Calculated properties

GaAs(110) clean surface, reaction N (adatom) + As (top layer) → N (top layer) + As (adatom) (incorporation of an adatom), 1.35 nm² surface cell
functional: RPBE//r2SCAN+rVV10
remark: not checked against measurements; includes a rearrangement of the surface
incorporation energy ΔE (exothermic negative): -0.77 eV